compound	symmetry	case	functional	remark	result
clean 2×1-reconstructed Si(001) surface with one Ga atom at the nearest like surface site to which the reaction site is not bonded	-	reaction PH3(g) → PH2* + H* (dissociative adsorption) at the two atoms of one dimer (bare Si and bare Si), periodic surface cell, 2.36 nm²	transition-state theory on r2SCAN+rVV10	this method missed its lab check on barriers	log10 r (r in s⁻¹ per free site), from the gas phase at 1 Torr and 800 °C 4.5; log10 r (r in s⁻¹ per free site), from the gas phase at 1 Torr and 1000 °C 4.2
Si27C18O45H54 model of organosilicate glass (SiCOH) with a methyl-to-silicon ratio of 2:3	-	reaction Si-O + HBr → Si-Br + H-O of one molecule with one Si-O bond, one representative site, d(Si–O) = 1.62 Å, ∠Si–O–Si = 139°, attacked Si bound to 4 O, leaving O to 2 Si	transition-state theory on r2SCAN+rVV10	not checked against measurements; the glass is a bond-switching model; may be several orders of magnitude too high; rough, as the saddle's unstable mode wasn't resolved; no tunnelling or back reaction	log10 rate coefficient (s⁻¹, molecule already at the bond, 25 °C) -15.6; log10 of the number of reactions per bond per second at 25 °C when equilibrated with the gas at 1 bar -17.1
cubic boron nitride	-	interstitial Ni atom, charge state q = 0	DFT (PBEsol)	-	interatomic distance r(Ni–B) to the 4th closest B atom 1.96 angstrom
gaseous Si(NMe2)3(OPh)	-	-	PBE0-D3(BJ)	-	permanent dipole moment 1.33 D; E(HOMO) -6.12 eV; calculated HOMO-LUMO separation 5.85 eV; zero point energy 906.6 kJ mol⁻¹; entropy at 298 K and standard pressure 609 J/(mol K); harmonic frequency of the strongest IR band 1030 cm-1
gaseous Ru(C2H4)(CO)3	-	name: tricarbonyl(ethylene)ruthenium	binary-encounter-Bethe (BEB) theory on Hartree-Fock orbitals with an ωB97M-V threshold	not checked against measurements; Hartree-Fock's electronic state may differ from DFT's	total ionization cross section at an incident electron energy of 50 eV 15.9 Å²; total ionization cross section at an incident electron energy of 70 eV 17.4 Å²; total ionization cross section at an incident electron energy of 100 eV 17.6 Å²; total ionization cross section at an incident electron energy of 200 eV 14.8 Å²; total ionization cross section at an incident electron energy of 500 eV 9.07 Å²; total ionization cross section at an incident electron energy of 1000 eV 5.60 Å²
O–P bond scission of PO* to O* + P* over the Si termination of NiSi2(111)	-	-	rev-vdW-DF2	-	breaking O-P bond distance at the TS 2.53 angstrom; imaginary frequency of the transition state (magnitude, rigid slab) 164 cm-1; net adsorbate charge at the transition state from Bader analysis -1.65 e; zero-point energy correction to the forward activation energy -0.03 eV
tungstenite (tungsten(IV) sulfide)	P6_3/mmc	substitutional Ir on the W site	DD-RSH-CAM	-	photoluminescence linewidth at 300 K for recombination of a conduction-band electron with the defect in charge state 0 0.21 eV
S in place of one Ni atom in the top plane of the ferromagnetic Ni(111) surface	-	-	r2SCAN+rVV10 on rescaled rev-vdW-DF2 geometries	the same calculation in rev-vdW-DF2 missed its lab check on pure metals	substitution energy E_sub with μ_S = E(H2S) − E(H2) in the gas phase and μ_Ni from FM bulk Ni -1.07 eV; seg. energy (ref. like site at depth 4.0 Å, negative favors this site) -1.61 eV
the reaction Sc(CH3NC(CH3)NCH2)(Me-amd)* → Sc(Me-amd)* + CH3NC(CH3)NCH2* on Al/Sc-terminated Al3Sc(111)	-	Me-amd: N,N'-dimethylacetamidinate	r2SCAN+rVV10//rev-vdW-DF2	the same calculation in rev-vdW-DF2 missed its lab check	activation energy from the adsorbed reactant 0.91 eV
pristine TiN(100)	-	reaction Ru(tmm)(CO)3 → Ru(tmm)(CO)2* + CO* (Ru(tmm)(CO)3 = tricarbonyl(trimethylenemethane)ruthenium) at a full inhibitor layer of trichloro(propyl)silane (bound by Si(nPr)Cl3 → SiC3H7Cl2* + Cl*; 1.7 per nm²), less one molecule per cell,, simulation cell cross-section 1.78 nm²	rev-vdW-DF2//r2SCAN+rVV10	not checked against measurements; from a constrained structure, not a true saddle; its electronic state is in doubt	energy of the transition state with respect to the separated reactants -0.06 eV; barrier height measured from the adsorbed state 0.93 eV; transition-state energy difference between the inhibited and uninhibited surfaces (inhibited − uninhibited, each at its best site) 0.24 eV
CuAu-I ordered InGaAs2	P-4m2	As self-interstitial, In and Ga in alternate (001) planes (the real alloy is mostly random), charge +1, atom: As with 1 Ga at 2.33 Å and 2 As at 2.44 Å, part of the defect	DFT (r2SCAN)	-	As Bader charge q (ground state) -0.20 e; shift in the QTAIM atomic charge of As from its value in the defect-free crystal 0.49 e
electron-attachment-induced cleavage of vapor-phase SiHBrI into neutral SiHI and the atomic bromine anion	-	-	PBE0-D3(BJ)//ωB97X-D3(BJ)	not checked against measurements	thermodynamic threshold (T = 0 K) -0.43 eV
the reaction Al(CH3)2* + WOF4* → Al(CH3)2F* + WOF3* on W(110)	-	-	rev-vdW-DF2	this method missed its lab check; only an estimate, as no saddle converged	activation barrier from reactants adsorbed at infinite separation 0.00 eV
bare Cu(100)	-	ordered monolayer of the phosphonic acid C18H39O3P (R-PO(OH)2 → RPO3* + H2, R = octadecyl)	rev-vdW-DF2	not checked against measurements; a small difference, which magnifies errors	ΔE per added molecule (3.94 → 4.51 molecules/nm², ΔE < 0 favorable) -0.5 eV; ΔE per added molecule (4.51 → 5.26 molecules/nm², ΔE < 0 favorable) 2.0 eV
gas-phase reaction GeCl3(NEtMe) → GeHCl3 + MeN=CHMe	-	-	ωB97M-V//PBE0-D3(BJ) in PySCF	not checked against measurements	ΔH^‡(298 K), single step 268.3 kJ mol⁻¹
gaseous IrO(OH)	-	name: hydroxooxoiridium	PBE0-D3(BJ)//ωB97X-D3(BJ)	not checked against measurements	ionisation energy (vertical) 9.66 eV; adiabatic ionization potential 9.62 eV; electron affinity at the fixed neutral geometry 1.35 eV; adiabatic electron affinity E_ea 1.95 eV; VDE of the anion 2.35 eV